Computed values

crystal & symmetry & theory & rigidity modulus [GPa] & Young's modulus (Y) [GPa] \\
\hline
Bi2Sr6Te3 & C2/m & r2SCAN+rVV10 & 15 & 37 \\